Computed values

crystal & space group & case & experimental value & theory & remark & result \\
\hline
Mg4ZnS2Se3 & Imm2 & - & - & DFT (r2SCAN) & - & calculated smallest direct gap 3.194 eV \\
trigonal SiC & P3m1 & under biaxial strain of -1.5% in the (11$\bar{2}$0) plane & unstrained SiC (3C, F-43m): smallest direct gap 6.0 eV (298 K) & QSGW & - & calculated smallest direct gap 4.233 eV \\
ZnTiO3 & Cmc21 & +3% uniaxial strain along [010], other dimensions held & unstrained ZnTiO3 (R-3): band gap 3.1 eV & DD-RSH-CAM & - & calculated smallest direct gap 5.314 eV \\
rhombohedral Cs$_4$ZnP$_2$ & R$\bar{3}$m & under biaxial strain of -0.8% in the (0001) plane & - & DFT (PBEsol) & - & calculated smallest direct gap 1.307 eV \\
rock salt BaO & Fm$\bar{3}$m & under biaxial strain of +2.4% in the (001) plane & unstrained BaO (NaCl type, Fm-3m): smallest direct gap 3.98 eV (single crystal, 2 K, direct gap at X point) & optB88-vdW & - & calculated smallest direct gap 1.995 eV \\
NbIrSn & F-43m & - & - & N12-SX & - & calculated smallest direct gap 2.068 eV \\
Zn2K3RbAs2H2 & Pm, no. 6 & -3.6% uniaxial strain along [001], other dimensions held & - & evGW@r2SCAN & - & calculated smallest direct gap 3.493 eV \\
rhombohedral BAl$_3$AsSb$_3$ & R3m & - & - & hybrid DFT (HSE06) & - & calculated smallest direct gap 0.415 eV \\
triclinic Na$_2$TlBiI$_4$Br$_2$ & P1 & - & - & DD-PBE0 & - & calculated smallest direct gap 3.700 eV \\
tetragonal Sr$_3$BeN$_2$O & P4/mmm & - & - & r2SCANh & - & calculated smallest direct gap 2.175 eV \\
Rb3VO4 & I-42m & - & - & hybrid DFT (HSE06) & - & calculated smallest direct gap 4.817 eV \\
In2S3 & I41md & - & In2S3 (β, I41/amd): smallest direct gap 2.03 eV (300 K, optical) & DFT (PBEsol) & - & calculated smallest direct gap 1.790 eV \\
triclinic SrScF$_5$ & P$\bar{1}$ & - & - & GW (G0W0@HSE06) & - & calculated smallest direct gap 10.91 eV \\
monoclinic Te$_4$Sb$_3$AsCl$_4$ & Cm & under biaxial strain of -2% in the (001) plane & - & rVV10 & - & calculated smallest direct gap 0.795 eV \\
hexagonal SiSn & P$\bar{6}$m2 & under biaxial strain of -2% in the (0001) plane & - & TM & doubtful: the gap is so narrow that the bands may be crossed or inverted & calculated smallest direct gap 0.547 eV \\
NaLuS2 & R-3m & +1.5% biaxial strain in the (0001) plane & - & DD-RSH-CAM & - & calculated smallest direct gap 5.101 eV \\
trigonal Ag$_3$PO$_4$ & P$\bar{3}$m1 & - & - & mTASK & - & calculated smallest direct gap 1.903 eV \\
trigonal Ba$_2$ZnF$_6$ & P$\bar{3}$m1 & - & - & HISS & - & calculated smallest direct gap 9.473 eV \\
In2GaAl2N5 & I-4m2 & - & - & hybrid DFT (HSE06) & - & calculated smallest direct gap 2.179 eV \\
monoclinic SnBr$_2$I$_2$ & C2/c & - & - & HSE06+D3(BJ) & - & calculated smallest direct gap 3.082 eV; shear modulus (Hill average) 5.41 GPa; Young's modulus (Hill average) 13.42 GPa; Poisson's ratio (Hill average) 0.240 \\
orthorhombic Cs$_2$Ag$_2$TiTe$_4$ & C222 & - & - & DFT (PBEsol) & - & calculated smallest direct gap 1.151 eV \\
rhombohedral Al$_5$P$_4$Sb & R3m & (0001) plane strained biaxially by +1%, remaining dimensions unchanged & - & hybrid DFT (HSE06) & - & calculated smallest direct gap 1.362 eV \\
tetragonal LaVO$_4$ & - & [001] axis strained uniaxially by +1% & - & AM05 & - & calculated smallest direct gap 3.017 eV \\
monoclinic CuAgSi$_2$N$_2$O$_2$ & Pm & - & - & RS-DDH & - & calculated smallest direct gap 2.977 eV \\